Calculated properties

HfZrO4 (space group I4_1/a) by PBE (remark: doubtful: it includes the strain energy of another functional's geometry) → energy relative to the P21 structure 48.94 meV/atom